Calculations on a two-dimensional structure of ZnBi2Se4 (R-3m, No. 166) (number of layers: 1) with PBE+D3(BJ) yield a formation enthalpy of -0.35 eV/atom. With GGA-PBEsol, we obtain for Li4Zn4Sb3P (P-43m) a formation enthalpy of -0.36 eV/atom.